formula  symmetry  system  method  remark  result
intermetallic Fe₅CoPd₂Ni₂  P4/mmm  -1% (001) biaxial strain  PET-OMat-S (machine-learned potential)  -  energy relative to the unstrained cell -0.026 meV/atom; mean in-plane stress, positive in tension -0.832 GPa
AuCoIn₆NiPd  Pm  +1.5% (001) biaxial strain  r²SCAN  doubtful  energy relative to the unstrained cell 4.454 meV/atom
Zr8OsRu  P-1  +1.6% uniaxial strain along [001]  PET-OMat-S (machine-learned potential)  -  energy relative to the unstrained cell 2.161 meV/atom; uniaxial stress, positive in tension 2.026 GPa
ordered Si₀.₁₂₅Ge₀.₈₇₅  P-4m2  uniaxially strained by -3% along [001]  Tersoff (force field)  -  energy relative to the unstrained cell 7.175 meV/atom; uniaxial stress, positive in tension -3.370 GPa
ordered Mg₀.₂₅Cd₀.₇₅S₀.₅Se₀.₅  R3m  +2% (0001) biaxial strain  PET-MAD-S 1.6 (machine-learned potential)  -  energy relative to the unstrained cell 6.396 meV/atom; mean in-plane stress, positive in tension 2.387 GPa
Nb  -  -1.6% (110) biaxial strain  ADP (force field)  -  energy relative to the unstrained cell 6.469 meV/atom; mean in-plane stress, positive in tension -3.672 GPa
Na₂O (sodium oxide)  Fd-3m  -1% (111) biaxial strain  r²SCAN+D3(BJ)-ATM  -  energy relative to the unstrained cell 0.477 meV/atom; mean in-plane stress, positive in tension -0.186 GPa
ordered In₀.₁₂₅Ga₀.₆₂₅Al₀.₂₅P₀.₂₅As₀.₇₅  Fmm2  (001) plane strained biaxially by -4.5%, remaining dimensions unchanged  PET-OMat-S (machine-learned potential)  -  energy relative to the unstrained cell 47.60 meV/atom; mean in-plane stress, positive in tension -7.944 GPa
antifluorite CMg₂  -  uniaxially strained by +2% along [111]  SCAN+rVV10  -  energy relative to the unstrained cell 2.432 meV/atom; uniaxial stress, positive in tension 2.887 GPa
wolframite InO₄Ta  P2/c  [100], [010] shear strain component = +2.25%  AM05  -  energy relative to the unstrained cell 1.297 meV/atom; shear stress 1.519 GPa
As₂In₃P  Imm2  (001) plane strained biaxially by +1.6%, remaining dimensions unchanged  GGA-PBEsol  -  energy relative to the unstrained cell 5.354 meV/atom; mean in-plane stress, positive in tension 1.922 GPa
Sr₃Al₂Ge₂ (strontium aluminum germanide)  Immm  -1.5% (100) biaxial strain  PET-OMAD-S (machine-learned potential)  -  energy relative to the unstrained cell 3.401 meV/atom; mean in-plane stress, positive in tension -1.357 GPa